{"compound": "C6H14AgN4O12", "space_group": "P-1", "method": "r2SCAN+D3(BJ)", "volume [Å³/atom]": 9.1}